Computed values

Compound  Space group  System  Theory  Remark  Result
amorphous In2O3  -  O atom (bonded to 4 In; 3.96 Å from the defect) at an O vacancy holding two H (charge +2; as one H on metal and a hydroxyl; the missing O was bonded to 3 In; nearest metals In at 2.2 Å, In at 2.3 Å, In at 2.4 Å, In at 3.2 Å and In at 3.2 Å)  r2SCAN  not checked against measurements; a learned potential made the glass; without the cell's charged background, about 0.2 eV higher per unit of positive charge; with the core hole its sign may differ  initial-state O 1s binding-energy shift (relative to its element's mean in the defect-free film) 0.29 eV; initial-state O 1s binding-energy shift (relative to the same atom without the defect) 0.11 eV
amorphous Ta39Al14N47 with one Ta atom replaced by La  -  mean value over the sites sampled  RPBE on r2SCAN geometries  not checked against measurements; a learned potential made the glass; sites were chosen for an easy hop of the host's atom  barrier to hop into a neighbouring Ta vacancy 0.94 eV
an extra Na atom in amorphous W36Si14N50  -  relaxed from the largest voids, mean over sites  r2SCAN  this method missed its lab check; a learned potential made the glass; the glass settled further at some sites; single hops understate the barrier to diffusion  barrier of the easiest single hop 2.34 eV; solution energy at the easiest hop's saddle (against bulk Na) 1.19 eV
CuAl2  I4/mcm  C16-type, [110] tensile loading, transverse and shear stresses relaxed  r2SCAN  the structure may change to another form before the highest stress; past the first instability in r2SCAN  stiffness of the softest long-wavelength acoustic wave (at 15% tensile strain) -11.5 GPa; stiffness of the softest long-wavelength acoustic wave (at 22.5% tensile strain) -38.7 GPa
F⁻-induced cleavage of the Si-C bond of SiF3-CH2Cl in water (cluster model of an as-deposited or plasma-treated low-k film)  -  3 added explicit waters, c(etchant) = 1 mol/L, along the associative path  DLPNO-CCSD(T)/CBS//B3LYP-D4 plus ωB97M-V/SMD solvation  this method missed its lab check  Gibbs energy barrier at 25 °C (largest rise from the reactants or any minimum reached first) 122.6 kJ/mol; log10 of the Eyring rate per bond in s⁻¹ (25 °C, 1 mol/L of etchant) -8.7
the reaction Pt(MeCp)(CH3)3* → Pt(MeCp)(CH3)2* + CH3* on Pt(111)  -  -  rev-vdW-DF2  this method puts whole depositions too far uphill; an adsorbate's ring lies on the surface, and has nearly left its metal  reaction energy (each species adsorbed separately) -2.09 eV
bulk AgCl  Fm-3m  etch reaction AgCl(s) + DME(g) → AgCl(DME)(g) (DME = 1,2-dimethoxyethane)  r2SCAN+rVV10  -  overall reaction energy per atom removed 1.28 eV
α-Al2O3  R-3c  Ag on Al's site, net spin 0 μB at charge +2 and 1 μB at charge +1  DD-r2SCAN  a lower electronic state was found; such values missed their lab check  relaxation energy (charge +2, from the geometry of charge +1) 1.08 eV; Huang Rhys factor (charge +2, from the geometry of charge +1) 15; effective phonon energy (charge +2, along the +2/+1 configuration coordinate) 62 meV; relaxation energy (charge +1, from the geometry of charge +2) 1.22 eV; Huang Rhys factor (charge +1, from the geometry of charge +2) 17; effective phonon energy (charge +1, along the +2/+1 configuration coordinate) 63 meV